Simulation summary

When Cs2SnI5Br (I4mm) is calculated with r2SCAN+rVV10 shifted to the HSE06 gap, the calculated absorption onset relative to the band gap is 0.50 eV, the direct optical absorption onset E_onset at 10 μm⁻¹ is 4.67 eV, the α at 589 nm (direct transitions only) is 6.7 per μm and the ideal solar cell efficiency for a 0.5 μm thick absorber with direct absorption only is 20.5 %. When ScInSnI6 (P312) is calculated with r2SCAN+rVV10 shifted to the HSE06 gap, the calculated absorption onset relative to the band gap is 0.15 eV, the direct optical absorption onset E_onset at 10 μm⁻¹ is 2.72 eV, the α at 589 nm (direct transitions only) is 0.00 per μm and the ideal solar cell efficiency for a 0.5 μm thick absorber with direct absorption only is 11.1 %. When 2H-CrSe₂ is calculated with r2SCAN+rVV10 shifted to the HSE06 gap, the calculated absorption onset relative to the band gap is 0.26 eV, the direct optical absorption onset E_onset at 10 μm⁻¹ is 0.77 eV, the α at 589 nm (direct transitions only) is 26 per μm and the ideal solar cell efficiency for a 0.5 μm thick absorber with direct absorption only is 9.0 %. We ran r2SCAN shifted to the HSE06 gap on Lu3Mg2VS8 (R-3m) and found that its calculated absorption onset relative to the band gap is 0.21 eV, its direct optical absorption onset E_onset at 10 μm⁻¹ is 4.10 eV, its α at 589 nm (direct transitions only) is 0.00 per μm and its ideal solar cell efficiency for a 0.5 μm thick absorber with direct absorption only is 14.7 %. We ran r2SCAN+rVV10 shifted to the HSE06 gap on FrBiSe2 (R-3m) and found that its calculated absorption onset relative to the band gap is 0.63 eV, its direct optical absorption onset E_onset at 10 μm⁻¹ is 2.43 eV, its α at 589 nm (direct transitions only) is 0.56 per μm and its ideal solar cell efficiency for a 0.5 μm thick absorber with direct absorption only is 14.1 %. We ran r2SCAN+U shifted to the HSE06 gap on Ca₂ZrMoO₆ (P1̄, no. 2) and found that its calculated absorption onset relative to the band gap is 1.98 eV, its direct optical absorption onset E_onset at 10 μm⁻¹ is 3.49 eV, its α at 589 nm (direct transitions only) is 0.46 per μm and its ideal solar cell efficiency for a 0.5 μm thick absorber with direct absorption only is 6.7 %. When Rb₃NaTi₂Cl₉ (Cm, no. 8) is calculated with r2SCAN+U+rVV10 shifted to the HSE06 gap, the calculated absorption onset relative to the band gap is 0.03 eV, the direct optical absorption onset E_onset at 10 μm⁻¹ is 0.92 eV, the α at 589 nm (direct transitions only) is 0.092 per μm and the ideal solar cell efficiency for a 0.5 μm thick absorber with direct absorption only is 14.3 %. When Mg₂VO₄ (I4₁/amd, no. 141) is calculated with r2SCAN+U shifted to the HSE06 gap, the calculated absorption onset relative to the band gap is 0.20 eV, the direct optical absorption onset E_onset at 10 μm⁻¹ is 5.51 eV, the α at 589 nm (direct transitions only) is 0.00 per μm and the ideal solar cell efficiency for a 0.5 μm thick absorber with direct absorption only is 8.5 %. When C6H8I4N4Pb (C2/c) is calculated with r2SCAN+rVV10 shifted to the HSE06 gap, the calculated absorption onset relative to the band gap is 0.37 eV, the direct optical absorption onset E_onset at 10 μm⁻¹ is 2.86 eV, the α at 589 nm (direct transitions only) is 0.00 per μm and the ideal solar cell efficiency for a 0.5 μm thick absorber with direct absorption only is 8.9 %. We ran r2SCAN+rVV10 shifted to the HSE06 gap on CsGd₂CuS₄ (Cmcm, no. 63) and found that its calculated absorption onset relative to the band gap is 0.87 eV, its direct optical absorption onset E_onset at 10 μm⁻¹ is 3.30 eV, its α at 589 nm (direct transitions only) is 0.56 per μm and its ideal solar cell efficiency for a 0.5 μm thick absorber with direct absorption only is 12.2 %. When Sr₅Te₄S (I4/mmm, no. 139) is calculated with r2SCAN+rVV10 shifted to the HSE06 gap, the calculated absorption onset relative to the band gap is 0.64 eV, the direct optical absorption onset E_onset at 10 μm⁻¹ is 3.38 eV, the α at 589 nm (direct transitions only) is 0.00 per μm and the ideal solar cell efficiency for a 0.5 μm thick absorber with direct absorption only is 3.3 %. We ran r2SCAN+U shifted to the HSE06 gap on Zn2Ni3O8 (C2/m) and found that its calculated absorption onset relative to the band gap is 0.31 eV, its direct optical absorption onset E_onset at 10 μm⁻¹ is 2.76 eV, its α at 589 nm (direct transitions only) is 0.00 per μm and its ideal solar cell efficiency for a 0.5 μm thick absorber with direct absorption only is 11.2 %. When Sr₂SnSe₂S₂ (P2₁/m, no. 11) is calculated with r2SCAN+rVV10 shifted to the HSE06 gap, the calculated absorption onset relative to the band gap is 0.08 eV, the direct optical absorption onset E_onset at 10 μm⁻¹ is 3.42 eV, the α at 589 nm (direct transitions only) is 0.00 per μm and the ideal solar cell efficiency for a 0.5 μm thick absorber with direct absorption only is 12.3 %. When Cs₂CuCdBr₆ (I4/mmm, no. 139) is calculated with r2SCAN+rVV10 shifted to the HSE06 gap, the calculated absorption onset relative to the band gap is 0.20 eV, the direct optical absorption onset E_onset at 10 μm⁻¹ is 1.89 eV and the ideal solar cell efficiency for a 0.5 μm thick absorber with direct absorption only is 21.2 %. When MnPF (P1̄, no. 2) is calculated with r2SCAN shifted to the HSE06 gap, the calculated absorption onset relative to the band gap is 0.64 eV, the direct optical absorption onset E_onset at 10 μm⁻¹ is 1.28 eV and the ideal solar cell efficiency for a 0.5 μm thick absorber with direct absorption only is 9.5 %. We ran r2SCAN+U shifted to the HSE06 gap on Co₂Fe₃W(PO₄)₆ (R3, no. 146) and found that its calculated absorption onset relative to the band gap is 0.21 eV, its direct optical absorption onset E_onset at 10 μm⁻¹ is 3.33 eV, its α at 589 nm (direct transitions only) is 0.70 per μm and its ideal solar cell efficiency for a 0.5 μm thick absorber with direct absorption only is 9.3 %. When Rb₂Pd₃S₄ (Fddd, no. 70) is calculated with r2SCAN shifted to the HSE06 gap, the calculated absorption onset relative to the band gap is 0.12 eV, the direct optical absorption onset E_onset at 10 μm⁻¹ is 2.54 eV, the α at 589 nm (direct transitions only) is 0.00 per μm and the ideal solar cell efficiency for a 0.5 μm thick absorber with direct absorption only is 13.2 %. We ran r2SCAN shifted to the HSE06 gap on CeTh₂N₄ (Pbam, no. 55) and found that its calculated absorption onset relative to the band gap is 0.66 eV, its direct optical absorption onset E_onset at 10 μm⁻¹ is 2.84 eV, its α at 589 nm (direct transitions only) is 0.00 per μm and its ideal solar cell efficiency for a 0.5 μm thick absorber with direct absorption only is 8.1 %. When Ag₂ICl (I4̄2d, no. 122) is calculated with r2SCAN+rVV10 shifted to the HSE06 gap, the calculated absorption onset relative to the band gap is 0.03 eV, the direct optical absorption onset E_onset at 10 μm⁻¹ is 4.19 eV, the α at 589 nm (direct transitions only) is 0.00 per μm and the ideal solar cell efficiency for a 0.5 μm thick absorber with direct absorption only is 11.1 %. When In₂GeS (I4̄2d, no. 122) is calculated with r2SCAN+rVV10 shifted to the HSE06 gap, the calculated absorption onset relative to the band gap is 0.10 eV, the direct optical absorption onset E_onset at 10 μm⁻¹ is 1.93 eV, the α at 589 nm (direct transitions only) is 15 per μm and the ideal solar cell efficiency for a 0.5 μm thick absorber with direct absorption only is 21.1 %. When SrCa₂Sb₂ (P3̄m1, no. 164) is calculated with r2SCAN+rVV10 shifted to the HSE06 gap, the calculated absorption onset relative to the band gap is 0.70 eV, the direct optical absorption onset E_onset at 10 μm⁻¹ is 2.51 eV, the α at 589 nm (direct transitions only) is 0.00 per μm and the ideal solar cell efficiency for a 0.5 μm thick absorber with direct absorption only is 9.2 %. We ran r2SCAN shifted to the HSE06 gap on AgCrSnSe₄ (Imma, no. 74) and found that its calculated absorption onset relative to the band gap is 0.07 eV, its direct optical absorption onset E_onset at 10 μm⁻¹ is 1.86 eV, its α at 589 nm (direct transitions only) is 19 per μm and its ideal solar cell efficiency for a 0.5 μm thick absorber with direct absorption only is 19.8 %. We ran r2SCAN shifted to the HSE06 gap on Rb₄IrO₄ (I4/m, no. 87) and found that its calculated absorption onset relative to the band gap is 0.04 eV, its direct optical absorption onset E_onset at 10 μm⁻¹ is 3.09 eV, its α at 589 nm (direct transitions only) is 0.00 per μm and its ideal solar cell efficiency for a 0.5 μm thick absorber with direct absorption only is 3.1 %. When C15H12S8 (P21/c) is calculated with r2SCAN+rVV10 shifted to the HSE06 gap, the calculated absorption onset relative to the band gap is 0.12 eV, the direct optical absorption onset E_onset at 10 μm⁻¹ is 3.51 eV, the α at 589 nm (direct transitions only) is 0.00 per μm and the ideal solar cell efficiency for a 0.5 μm thick absorber with direct absorption only is 6.9 %. We ran r2SCAN shifted to the HSE06 gap on BaYCuS₃ (P2₁/m, no. 11) and found that its calculated absorption onset relative to the band gap is 0.82 eV, its direct optical absorption onset E_onset at 10 μm⁻¹ is 3.52 eV, its α at 589 nm (direct transitions only) is 0.30 per μm and its ideal solar cell efficiency for a 0.5 μm thick absorber with direct absorption only is 10.0 %. We ran r2SCAN shifted to the HSE06 gap on Na₂Mn₂GeS₆ (C2/m, no. 12) and found that its calculated absorption onset relative to the band gap is 0.02 eV, its direct optical absorption onset E_onset at 10 μm⁻¹ is 1.95 eV, its α at 589 nm (direct transitions only) is 9.5 per μm and its ideal solar cell efficiency for a 0.5 μm thick absorber with direct absorption only is 26.0 %. When LiUI₄Cl₂ (C2, no. 5) is calculated with r2SCAN+rVV10 shifted to the HSE06 gap, the calculated absorption onset relative to the band gap is 0.02 eV, the direct optical absorption onset E_onset at 10 μm⁻¹ is 2.27 eV, the α at 589 nm (direct transitions only) is 3.0 per μm and the ideal solar cell efficiency for a 0.5 μm thick absorber with direct absorption only is 26.9 %. We ran r2SCAN+rVV10 shifted to the HSE06 gap on Pa₂IBr₈ (C2/m, no. 12) and found that its calculated absorption onset relative to the band gap is 0.00 eV, its direct optical absorption onset E_onset at 10 μm⁻¹ is 0.84 eV, its α at 589 nm (direct transitions only) is 0.18 per μm and its ideal solar cell efficiency for a 0.5 μm thick absorber with direct absorption only is 11.4 %. When ZnSiAsP (I2₁2₁2₁, no. 24) is calculated with r2SCAN shifted to the HSE06 gap, the calculated absorption onset relative to the band gap is 0.92 eV, the direct optical absorption onset E_onset at 10 μm⁻¹ is 3.09 eV, the α at 589 nm (direct transitions only) is 0.025 per μm and the ideal solar cell efficiency for a 0.5 μm thick absorber with direct absorption only is 5.9 %. We ran r2SCAN shifted to the HSE06 gap on Li₃Cr₂PuS₆ (C2/m, no. 12) and found that its calculated absorption onset relative to the band gap is 0.29 eV, its direct optical absorption onset E_onset at 10 μm⁻¹ is 1.99 eV, its α at 589 nm (direct transitions only) is 9.9 per μm and its ideal solar cell efficiency for a 0.5 μm thick absorber with direct absorption only is 20.4 %. When K2PaSe3 (C2/m) is calculated with r2SCAN+rVV10 shifted to the HSE06 gap, the calculated absorption onset relative to the band gap is 0.06 eV, the direct optical absorption onset E_onset at 10 μm⁻¹ is 4.53 eV, the α at 589 nm (direct transitions only) is 0.00 per μm and the ideal solar cell efficiency for a 0.5 μm thick absorber with direct absorption only is 6.6 %. When Ba8AsP3Br4 (R-3m) is calculated with r2SCAN+rVV10 shifted to the HSE06 gap, the calculated absorption onset relative to the band gap is 0.03 eV, the direct optical absorption onset E_onset at 10 μm⁻¹ is 2.52 eV, the α at 589 nm (direct transitions only) is 6.1 per μm and the ideal solar cell efficiency for a 0.5 μm thick absorber with direct absorption only is 25.6 %.